Computed values

Within r²SCAN+rVV10, K2NbBr6 in I4/mmm is found to have an in-plane (ab) electron effective mass of 1.7 m₀ and a me* along c of 0.96 m₀.